r²SCAN predicts that RhOCl in P6$_3$mc, hexagonal has a shear modulus of 19 GPa and a Young's modulus of elasticity of 50 GPa.
r²SCAN predicts that a (010)-oriented PdNiO$_3$ surface in Cmmm, orthorhombic (remark: perhaps lowered by a distortion) has a surface energy σ of 1.8 J/m^2.
r²SCAN+U predicts that LaCaBaF$_7$ in P2$_1$/c, monoclinic (without spin polarization) has a V/N of 15 Å^3/atom.
GGA-PBEsol predicts that the (021) surface of Mo2Re2H3 in Pbam has a workfunction of 4.6 eV.
r²SCAN+U predicts that FeMnF$_6$ in P2/c, monoclinic has a net magnetic moment μ of 0.0 μB per atom.
r²SCAN+U gives Ca3Co2O5 in C2 an E$_f$ of -2.4 eV per atom.
r²SCAN gives Zr$_2$CuO$_5$ in P2$_1$, monoclinic an E$_f$ of -3.0 eV per atom.
r²SCAN predicts that a (01$\bar{1}$5)-oriented CoFe$_2$Mn$_2$ surface in R3m, rhombohedral has a surface energy σ of 2.1 J/m^2.
r²SCAN+U gives FeSr$_3$SbO$_7$ in I4mm, tetragonal an incompressibility of 120 GPa.
r²SCAN+U gives TiMnF$_6$ in R$\bar{3}$, rhombohedral a largest site-resolved magnetic moment of 4.25 Bohr magnetons, a saturation magnetisation μ_0M_s of 0.00 T and an energy change from FM to the most stable non-FM ordering of -1 meV per magnetic atom.
r²SCAN+U predicts that a (100)-oriented Tc$_2$CrO$_2$F$_7$ surface in C2/c, monoclinic has a surface energy σ of 1.1 J/m^2.
HSE gives VPaBa$_2$O$_6$ in Fm$\bar{3}$m, cubic a theoretical E$_g$^dir of 2.64 eV, a density of 7.34 g/cc and an energy relative to competing phases of -34 meV per atom.
r²SCAN predicts that Nb$_7$C$_2$ in P$\bar{1}$, triclinic has a density of 8.02 g/cc, an energy relative to competing phases of 31 meV per atom, a cohesive energy E$_c$ of 7.06 eV per atom and a density of states at the Fermi energy of 0.51 per eV per atom.
r²SCAN+rVV10 gives MoNi$_2$S$_5$ in P2$_1$/m, monoclinic a largest site-resolved magnetic moment of 0.75 Bohr magnetons, a saturation magnetisation μ_0M_s of 0.01 T and an absolute value of the spin polarization at E$_F$ of 51 %.
r²SCAN predicts that Mn3PdP4 in P21/m has an E$_f$ of -0.5 eV per atom.
r²SCAN+U predicts that WMnSrO$_6$ in P2$_1$/m, monoclinic has an E$_f$ of -2.4 eV per atom.
r²SCAN+rVV10 gives SrC$_2$-II a theoretical E$_g$^dir of 2.74 eV.
r²SCAN+rVV10 gives Sc$_2$FeTe$_4$ in Pm, monoclinic a V/N of 29 Å^3/atom.
r²SCAN+rVV10 predicts that Ta$_5$MnPb$_4$LiS$_{11}$ in P3m1, trigonal has a net magnetic moment μ of 0.0 μB per atom.
DD-r²SCANH with spin-orbit coupling gives ScAsO$_4$ in I4$_1$/a, tetragonal a theoretical E$_g$ of 6.6 eV.
r²SCAN predicts that MoO in P$\bar{3}$m1, trigonal (without spin polarization) has an E$_f$ of -1.4 eV per atom.
r²SCAN+U predicts that GeVO$_5$P in P$\bar{1}$, triclinic has a largest site-resolved magnetic moment of 1.54 Bohr magnetons, a saturation magnetisation μ_0M_s of 0.00 T and an energy change from FM to the most stable non-FM ordering of -1 meV per magnetic atom.
GGA-PBEsol predicts that IrV$_2$B in Cmcm, orthorhombic has a theoretical E$_g$ of 0.0 eV.
r²SCAN+U gives MoMg$_3$O$_6$ in P$\bar{1}$, triclinic (without spin polarization) a theoretical E$_g$ of 0.7 eV.